Computed values

rearranged form of bare monoclinic HfO2(001), after adsorbing 5.7 HCl per nm², reaction HCl(g) → HCl(surface, split or whole), 1.05 nm² cell; RPBE//r2SCAN+rVV10 (remark: not checked against measurements; a rebuilt layer, which a real surface needn't reach); coverage-averaged reaction energy, 0 → this coverage: -0.75 eV; mean reaction energy between 2.8 nm⁻² and this coverage: -0.26 eV
(0001)-oriented AlN with NH2 (θ = 0.75) and NH3 (θ = 0.25) on separate top Al atoms, after F-for-NH2 substitution at an areal density of 6.0 × 10¹⁴ cm⁻², reaction NH2(surface) + HF(g) → F(surface) + NH3(g), lateral cell area of 1.00 nm²; RPBE//r2SCAN+rVV10 (remark: not checked against measurements; the polar slab has an unscreened field); coverage-averaged reaction energy, 0 → this coverage: -1.74 eV; mean reaction energy between 3.0 nm⁻² and this coverage: -1.64 eV